Crystal, Case, Theory, Remark, Result
F_O in amorphous In-Ga-Zn-O (In:Ga:Zn = 4:2:3), "EF = EC, μ = ½E(F2) and ½E(O2), site with original d(O–Ga) = 1.80 Å, d(O–Zn) = 1.89 Å, d(O–In) = 2.14 Å", DFT-r2SCAN, "a learned potential made the glass; not checked against measurements; one site in one model; the ion has left its site, so it's more like an interstitial near a neutral vacancy", formation energy (charge -1) 0.75 eV
Ir(cyclo[CCH2CH2CHCHCH2CH2CH])(EtCp) adsorbed on Ir(211), -, r2SCAN+rVV10//rev-vdW-DF2, the same calculation in rev-vdW-DF2 missed its lab check, "formation energy (against Ir(s), CH4(g) and H2(g)) 11.32 eV"
AlH(CH3)2Br adsorbed on Al-terminated γ-TiAl(110), -, RPBE//rev-vdW-DF2, "the same calculation in rev-vdW-DF2 missed its lab check; a bond is so stretched that an adsorbate may be little more than its pieces; some starts fell apart, so it may be short-lived", "formation energy (against Al(s), HBr(g), CH4(g) and H2(g)) -0.12 eV"
Sc(cyclo[C(CH2)CHCHCHCH]) adsorbed on Al/Sc-terminated Al3Sc(111), -, optB88-vdW//rev-vdW-DF2, the same calculation in rev-vdW-DF2 missed its lab check, "formation energy (against Sc(s), CH4(g) and H2(g)) 4.58 eV"
"water molecule taken up intact or as two OH groups by an amorphous oxide of indium, gallium and zinc in the atomic ratio 1:1:2", "mean over sites beside voids, Fermi level at the conduction band minimum, against water vapour", HSE06 (relaxed in HSE06), "a learned potential made the glass; not checked against measurements, and a related check on crystals missed; without dispersion", "formation energy (charge 0, as two hydroxyls) -1.02 eV; formation energy (charge 0, as a whole molecule) -0.45 eV"
F on O's site in amorphous In-Ga-Zn oxide (In:Ga:Zn = 2:3:1), "at an O site originally bonded to Ga at 1.95 Å, Ga at 2.12 Å, In at 2.13 Å, In at 2.30 Å, Fermi level at the conduction band minimum, against ½F2 and ½O2", HSE06 (relaxed in HSE06), a learned potential made the glass; not checked against measurements; one site in one model, formation energy (charge +1) -0.61 eV; formation energy (charge -1) 0.17 eV
Ti(N(CH3)2)Cp(NH) adsorbed on N/Ti-terminated TiN(100), -, rev-vdW-DF2, this method missed its lab check, "formation energy (against Ti(s), CH4(g), NH3(g) and H2(g)) 3.53 eV"
F on O's site in amorphous InGaZnO4 of low density (5.53 g/cm³), "at an O site originally bonded to Ga at 1.86 Å, Zn at 1.94 Å, In at 2.32 Å, In at 2.40 Å, Fermi level at the conduction band minimum, against ½F2 and ½O2", DD-PBE0, a learned potential made the glass; not checked against measurements; one site in one model, formation energy (charge +1) -0.28 eV; formation energy (charge -1) -0.07 eV